DFT results

formula; symmetry; functional; bulk modulus [GPa]
In₂Zn₃Se₆; R3; r2SCAN+rVV10; 46
Na₄Mn₂P₂O₇F₆; P2/c; r2SCAN+U; 54
GaRuNi₂Sc₄; R3̄m; DFT (r2SCAN); 112
Mn3Al; I4/mmm; DFT (r2SCAN); 100
Ga₃RhSc₂YGe₂; Amm2; DFT (r2SCAN); 106
Sr₂Se₃; C2/c; r2SCAN+rVV10; 42
ReTeS; F4̄3m; DFT (r2SCAN); 80
Ga₃MgLa; I4̄m2; DFT (r2SCAN); 67
InIrMg₂; P6₃/mmc; DFT (r2SCAN); 96
melanothallite (Cu₂OCl₂); -; DFT (r2SCAN); 41
Ga₇Ba₈; P2₁3; DFT (r2SCAN); 23
Ru₂FeZr₃; P4/mmm; DFT (r2SCAN); 170
Ca₅Si₇; P6̄2m; DFT (r2SCAN); 62
SnZn₄Ag₃Ba₂; P4̄m2; DFT (r2SCAN); 51
CrInBaF₆; P3m1; r2SCAN+U; 48
AlGaCo₂; Fm3̄m; DFT (r2SCAN); 178
phe-beryllium phosphorus nitride; -; DFT (r2SCAN); 238
Al₅Ir₂Sr; Immm; DFT (r2SCAN); 65
NiSc; Cmcm; DFT (r2SCAN); 101
CaMnIrSi2; I-4m2; DFT (r2SCAN); 124
CaAg2S2; P-3m1; DFT (r2SCAN); 66
Rh₂TiZr₃; P4mm; DFT (r2SCAN); 147
Bi₁₀Au₄Pd; R3̄m; r2SCAN+rVV10; 78
WIr2; Pnma; DFT (r2SCAN); 370